DFT results

amorphous HfO2 surface with an OH density of 6.7 nm⁻², reaction MoCl5 → MoCl4* + Cl* at a full inhibitor layer of butylphosphonic acid (bound by BuPO3H2 + OH* → PC4H10O3* + H2O; 3.3 per nm²), 1.19 nm² surface unit cell, gas-phase pressure of 10 Pa / transition-state theory on r2SCAN+rVV10 (remark: not checked against measurements; an unconfirmed saddle; one patch of a glass that a learned potential made; the product can fall back, so it assumes a further step that takes 1 s; with estimated vibrations) / log10 of the net rate per site in s⁻¹ at 250 °C, ignoring competing reactions: -11.6 / log10 of the net rate per site in s⁻¹ at 400 °C, ignoring competing reactions: -12.1 / log10 of the net rate per site in s⁻¹ at 550 °C, ignoring competing reactions: -12.4
Si dangling bond (backed by three O) with added F near the interface of SiO2 on Si(001) (model 4), a-SiO2 side of interface 1, d = 3.3 Å / hybrid DFT (HSE06) (remark: one site in one model) / total spin magnetic moment (q = 0): 0.00 μ_B / d_min of the F atom (bond to Si, q = 0): 1.574 angstrom / intrinsic atomic orbital charge, F atom, q = 0: -0.54 e
initially bare Si0.5Ge0.5(100), with buckled dimers (p(2×2)), after adsorbing 3.3 Br per nm², reaction 1/2 Br2(g) → Br(surface), A = 1.23 nm² per surface cell / HSE06//r2SCAN+rVV10 (remark: r2SCAN+rVV10 missed its lab check on metals; one random arrangement of the alloy) / mean reaction energy between zero coverage and this coverage: -2.07 eV / mean energy of reaction for raising the coverage from 1.6 per nm² to this value: -2.12 eV
clean (10-10) facet of wurtzite-structure ZnO, ligand transfer O* + SF4 → O-SF3* + F*, which hands F to a top Zn atom (originally bonded to 3 O), A = 1.34 nm² per surface cell / HSE06-D3(BJ)//r2SCAN+rVV10 (remark: not checked against measurements) / reaction barrier with respect to the adsorbed reactant: 0.03 eV / E_TS − E_separated reactants: -1.24 eV / E_a,rev: 0.07 eV / overall activation barrier (maximum energy increase from any state to a subsequent one): 0.03 eV
amorphous In-Ga-Zn-O (In:Ga:Zn = 2:1:3), Zn atom (bonded to 4 O; 3.50 Å from the defect) at interstitial H (charge -1; as H on metal; nearest metals Zn at 1.7 Å, In at 2.0 Å, Zn at 3.0 Å, In at 3.0 Å and Zn at 3.5 Å) / DFT (r2SCAN) (remark: not checked against measurements; a learned potential made the glass; usually not the lowest form at this charge; without the cell's charged background, about 0.2 eV higher per unit of positive charge; with the core hole its sign may differ) / Zn 1s BE shift (initial state only) vs. mean Zn BE of the defect-free film: -0.14 eV / initial-state Zn 1s core-level binding energy shift relative to the same atom in the defect-free structure: -0.03 eV
an antiparallel bilayer of MoSe2 on WSe2 in AbA CbC stacking, sites lettered from the bottom, anions in capitals, strained to a common lattice, doped by two symmetric gates, carriers at 300 K, atoms held fixed, steps are vacuum above minus below, each extrapolated to the plane midway between the outermost atoms / r2SCAN+rVV10 (remark: this method missed its lab check) / potential step ΔV at 3×10¹³ cm⁻² electron doping: -233.1 mV
amorphous organosilicate dielectric (SiCOH) containing one -CH3 group per silicon atom (simulated as Si22C22O33H66), reaction Si-O + HF → Si-F + H-O of one molecule with one Si-O bond, r(Si–O) = 1.63 Å, θ(Si–O–Si) = 135°, one bond selected for low E_product, attacked Si CN = 3 (O) + 1 (C), leaving O CN = 2 (Si) / r2SCAN+rVV10 (remark: the glass is a bond-switching model) / ΔZPE of the pre-reaction complex (vs. free molecule + bare glass): 0.08 eV / zero-point energy correction to the transition-state energy relative to the free gas and the empty glass: 0.03 eV / ZPE(products) − ZPE(free reactant molecule) − ZPE(empty glass): 0.09 eV
bare, unpassivated (110) NiAl, C atom (bonded to O and 2 C, and to Ni of the surface; one of 2 alike) of intact adsorbed hexafluoroacetylacetone (enol), adsorbed at an areal density of 1.08/nm² / r2SCAN on r2SCAN+rVV10 geometries / initial-state Bader charge of C (no core hole): 0.29 e / final-state partial charge on C from Bader analysis, including the charge of the core hole: -0.56 e / Bader electrons gained by the adsorbate upon core-hole creation (overestimates the charge transfer): 0.76 / range of initial-state C 1s core-level shifts among like atoms (max − min): 0.27 eV